According to HSE06 on r²SCAN geometries, a Zn atom (bonded to 4 O; to 3 O without the defect; 2.71 Å from the defect) at interstitial H (charge -1; as a hydroxyl; nearest metals Zn at 2.6 Å, Zn at 2.7 Å, In at 2.7 Å, Ga at 3.1 Å and Ga at 3.3 Å) in amorphous InGaZnO$_4$ (remark: such values missed their lab check; a learned potential made the glass; metals trap two of the electrons, and in HSE06 such forms are almost never as stable as charge +1; includes a lasting rearrangement of the glass) has a quadrupole coupling C_Q of ⁶⁷Zn of 36.2 MHz.